We ran DFT (r2SCAN) on the (110) ZnNi$_{2}$Mn surface in Fm$\bar{3}$m (8.0 Å thick film) and found that its avg. NN distance r$_{NN}$ is 2.450 Å, its slab thickness d between the centres of the outermost atoms is 6.339 Å and its minimum atomic pair distance r$_{min}$ is 2.399 Å.
We ran DFT (PBEsol) on a thin (110)-oriented layer of InZn$_{2}$Mg$_{3}$ (approximately 9 Å thick, indexed in the unit cell of the ordered structure) and found that its calculated band gap is 0.00 eV.
We ran DFT (r2SCAN) on Tl at the In position (TlIn) in InAg$_{2}$MgF$_{7}$ in Imma (sublattice concentration 1/4) and found that its lattice parameter along the a axis is 7.492 Å, its b lattice parameter is 10.61 Å, its unit-cell edge length c is 7.811 Å, its ⟨d$_{NN}$⟩ (dopant site, 6-fold coordination) is 2.175 Å and its volume change per atom is 0.742 %.
When the (001) MoZrGe surface in Pnma (16.6 Å thick film) is calculated with r²SCAN-L, the vacuum work function is 4.08 eV.
When the (100) ZnCa$_{2}$NAs surface in P2$_{1}$/m (12.7 Å thick film) is calculated with PBEsol+D3, the valence band maximum below the vacuum level is 1.96 eV.
We ran r²SCAN+D3(BJ) on Sn at the S position (SnS) in cinnabar (HgS) (sublattice concentration 1/12) and found that its substitutional energy is 1.92 eV.
When AlAgSeSO$_{8}$ in Cm is calculated with mBJ, the CBM effective mass is 0.82 m_0.
When AgMgBaGe$_{2}$ in I$\bar{4}$m2 is calculated with PET-OMAD-S (machine-learned potential), the atomic volume is 22.9 A^3/atom.
We ran HSE03 on Hf at the Ta position (HfTa) (site 1 of 2) in Cr$_{3}$Ta$_{4}$C$_{7}$ in R3 (sublattice concentration 1/8) and found that its near-Fermi-level density of states (DOS, window half-width ≈ 0.4 eV) is 0.142 states/eV per atom, its spin polarization around the Fermi energy is -0.23 %, its total spin magnetic moment of the cell is 16.19 μ_B and its largest on-site spin moment is 2.568 μ_B.
When the (110) ordered W$_{0.5}$Mo$_{0.5}$Ge$_{2}$ surface in P4/mmm (11.7 Å thick film) is calculated with DFT (r2SCAN), the calculated band gap is 0.00 eV.
We ran hybrid DFT (HSE06) on the (100) surface of InGaSSe in Pmn21 (3.9 Å film) and found that its EA is 4.20 eV.
When Rh$_{4}$LaGe$_{2}$ in P4$_{2}$/mnm is calculated with PET-OMAD-S (machine-learned potential), the c$_{44}$ is 66.00 GPa, the isotropic Poisson ratio (VRH) is 0.335, the polycrystalline longitudinal elastic wave velocity v$_{l}$ is 4.957 km s⁻¹, the transverse wave speed c$_{T}$ in a polycrystalline solid is 2.471 km s⁻¹ and the θ$_{D}$ from elastic constants is 324.5 K.